Calculated properties

formula & system & method & remark & peak position of the electron-impact ionization cross section [eV] \\
\hline
gaseous SnMe(vinyl) & name: methyl(vinyl)tin & binary-encounter-Bethe (BEB) theory on G0W0 levels//ωB97X-D3(BJ) & not checked against measurements & 62 \\
gaseous Zn(allyl)Cl & name: (allyl)chlorozinc & binary-encounter-Bethe (BEB) theory on G0W0 levels//ωB97X-D3(BJ) & not checked against measurements & 76 \\
gaseous Si(OtBu) & name: (tert-butoxo)silicon & binary-encounter-Bethe (BEB) theory on G0W0 levels//ωB97X-D3(BJ) & not checked against measurements & 70 \\
gaseous GaFBr & name: bromofluorogallium & binary-encounter-Bethe (BEB) theory on G0W0 levels//ωB97X-D3(BJ) & not checked against measurements & 77 \\
gaseous Mg(NH2)(NHtBu) & name: amido(tert-butylamido)magnesium & binary-encounter-Bethe (BEB) theory on G0W0 levels//ωB97X-D3(BJ) & not checked against measurements & 70 \\
gaseous GeHBr3 & name: tribromogermane & binary-encounter-Bethe (BEB) theory on G0W0 levels//ωB97X-D3(BJ) & not checked against measurements & 60 \\
gaseous BCl(OtBu) & name: (tert-butoxo)chloroboron & binary-encounter-Bethe (BEB) theory on G0W0 levels//ωB97X-D3(BJ) & not checked against measurements & 75 \\
gaseous Te(OH)(OiPr) & name: hydroxo(isopropoxo)tellurium & binary-encounter-Bethe (BEB) theory on G0W0 levels//ωB97X-D3(BJ) & not checked against measurements & 73 \\
gaseous SnF2(NH2)2 & name: diamidodifluorotin & binary-encounter-Bethe (BEB) theory on G0W0 levels//ωB97X-D3(BJ) & not checked against measurements & 89 \\
gaseous CF3C≡CF & name: tetrafluoropropyne & binary-encounter-Bethe (BEB) theory on G0W0 levels//ωB97X-D3(BJ) & not checked against measurements & 108 \\
gaseous Ge(hmds)(OH) & name: (bis(trimethylsilyl)amido)(hydroxo)germanium & binary-encounter-Bethe (BEB) theory on G0W0 levels//ωB97X-D3(BJ) & not checked against measurements & 69 \\
gaseous Se(iPr) & name: isopropylselenium & binary-encounter-Bethe (BEB) theory on G0W0 levels//ωB97X-D3(BJ) & not checked against measurements & 66 \\
gaseous AlMe(OH2) & name: aqua(methyl)aluminium & binary-encounter-Bethe (BEB) theory on G0W0 levels//ωB97X-D3(BJ) & not checked against measurements & 59 \\
gaseous GeH2(iBu) & name: dihydrido(isobutyl)germanium & binary-encounter-Bethe (BEB) theory on G0W0 levels//ωB97X-D3(BJ) & not checked against measurements & 66 \\
gaseous ZnMe(OiPr) & name: isopropoxo(methyl)zinc & binary-encounter-Bethe (BEB) theory on G0W0 levels//ωB97X-D3(BJ) & not checked against measurements & 82 \\
gaseous Si(OMe)3(OPh) & name: trimethoxy(phenoxy)silane & binary-encounter-Bethe (BEB) theory on G0W0 levels//ωB97X-D3(BJ) & not checked against measurements & 79 \\
gaseous SiClBr2 & name: dibromochlorosilyl radical & binary-encounter-Bethe (BEB) theory on G0W0 levels//ωB97X-D3(BJ) & not checked against measurements & 62 \\
gaseous In(NH2) & name: amidoindium & binary-encounter-Bethe (BEB) theory on G0W0 levels//ωB97X-D3(BJ) & not checked against measurements & 72 \\
gaseous HOCO & name: hydroxyformyl radical & binary-encounter-Bethe (BEB) theory on G0W0 levels//ωB97X-D3(BJ) & not checked against measurements & 96 \\
gaseous GeH3Br & name: bromogermane & binary-encounter-Bethe (BEB) theory on G0W0 levels//ωB97X-D3(BJ) & not checked against measurements & 59 \\
gaseous AlF3(NCMe) & name: (acetonitrile)trifluoroaluminium & binary-encounter-Bethe (BEB) theory on G0W0 levels//ωB97X-D3(BJ) & not checked against measurements & 98 \\
gaseous (CH2SiH3)2 & name: 1,4-disilabutane & binary-encounter-Bethe (BEB) theory on G0W0 levels//ωB97X-D3(BJ) & not checked against measurements & 64 \\
gaseous SbF5 & name: antimony pentafluoride & binary-encounter-Bethe (BEB) theory on G0W0 levels//ωB97X-D3(BJ) & not checked against measurements & 115 \\
gaseous CCl3I & name: trichloroiodomethane & binary-encounter-Bethe (BEB) theory on G0W0 levels//ωB97X-D3(BJ) & not checked against measurements & 65 \\